First-principles data

Compound & Symmetry & Case & Theory & Remark & σ_uniaxial (tensile > 0) [GPa] \\
\hline
SnSi3 & Pmma & +1.5% uniaxial strain along [010] & DFT-PBE & - & 1.407 \\
cubic Cu4OS & P-43m & +2% uniaxial strain along [111] & DFT-PBE & doubtful & -0.177 \\
stannite Cu2MnSnS4 & I-42m & +1.5% uniaxial strain along [100] & DFT-PBE & doubtful & 0.798 \\
BaSrBi6 & P4/mmm & -3% uniaxial strain along [100], other dimensions held & DFT-PBEsol & - & -1.948 \\
cubic AsTe & Fm-3m & +2.4% uniaxial strain along [111] & PBE+D3 & - & 1.124 \\
trigonal lutetium trifluoride (LuF3) & P-3c1 & +3.6% uniaxial strain along [0001] & DFT-PBEsol & - & 6.601 \\
trigonal PbSi3C3Sn & P3m1 & -1.5% uniaxial strain along [11-20] & rev-vdW-DF2 & - & -3.640 \\
monoclinic BaSrHfTiO6 & Cm & +2% uniaxial strain along [001], other dimensions held & DFT-PBE & - & 5.580 \\
tetragonal Ge2SiN4 & I-42d & +3% uniaxial strain along [100], other dimensions held & DFT-PBE & - & 8.630 \\
Bi2Se & P-3m1 & +1.2% uniaxial strain along [11-20] & PBE+D3 & - & 0.424 \\
alpha-germanium monoselenide & Pnma & -4.5% uniaxial strain along [001] & DFT (LDA) & - & -1.244 \\
Bi4Sb2Te9 & C2/m & -4.5% uniaxial strain along [010], other dimensions held & PBE+D3(BJ) & - & -3.956 \\